{"compound": "monoclinic HfZr2C2", "space_group": "C2/c, no. 15", "method": "DFT (r2SCAN)", "mean net atomic charge of Hf from Bader analysis [e]": 1.42, "mean net atomic charge of Zr from Bader analysis [e]": 1.52, "mean net atomic charge of C from Bader analysis [e]": -2.23}
{"compound": "hexagonal Ba2RhCuSb2", "space_group": "P-6m2, no. 187", "method": "r2SCAN+rVV10", "mean net atomic charge of Ba from Bader analysis [e]": 1.29, "mean net atomic charge of Rh from Bader analysis [e]": -0.87, "mean net atomic charge of Cu from Bader analysis [e]": -0.24, "mean net atomic charge of Sb from Bader analysis [e]": -0.73}